Compound  Symmetry  Case  Method  Result
Al1 Ni1 Ti1  Imma, orthorhombic  -  r²SCAN  ρ 5.36 g/cm^3; formation energy with respect to competing phases 31 meV/atom; cohesive energy (E_coh) 4.86 eV atom⁻¹; electronic density of states at the Fermi level N(E_F) 0.71 per eV per atom
Al3 Cu2 Ni2 Si1  Pn-3m, cubic  -  r²SCAN  mean atomic volume 12.0 Å³/atom
monoclinic Y2O3  C2/m  interstitial H  r²SCAN  H binding energy (one added atom) -2.30 eV; effective volume of one added hydrogen atom 1.7 Å³; net cell magnetic moment change ΔM for one added H atom 1 μ_B
chalcopyrite BeSnP2  -  (110) facet, slab: large  the study of adsorption in HSE06+D4 (starting from r²SCAN+rVV10's structures)  ΔE_ads(CO) at the HSE06-D4 level -0.78 eV
Bi2 Sb1 Te3  P-3m1, trigonal  -  r²SCAN+rVV10  mean atomic volume 34.2 Å³/atom
Ge2 Ni3  P63/mcm, hexagonal  -  r²SCAN  ρ 8.49 g/cm^3; formation energy with respect to competing phases 48 meV/atom; cohesive energy (E_coh) 4.57 eV atom⁻¹; electronic density of states at the Fermi level N(E_F) 0.56 per eV per atom
Ca24 O32 Sn3 Te1  Pm-3m, cubic  -  r²SCANh  calculated VBM–CBM gap 3.06 eV
Cs4 F24 Rb10 Si4 Te3  R-3m, rhombohedral  -  r²SCAN  E_f -2.98 eV atom⁻¹